Calculated properties

tetragonal Bi1 In9 Mg2 in No. 123 / r²SCAN / interband ε2 (3 eV) 5.3 / interband ε2 (5 eV) 1.2
monoclinic C6 Sc1 Zr5 in No. 12 / r²SCAN / interband ε2 (0.5 eV) 27 / interband ε2 (0.75 eV) 29 / interband ε2 (1 eV) 27 / interband ε2 (1.25 eV) 24 / interband ε2 (1.5 eV) 17 / interband ε2 (2 eV) 13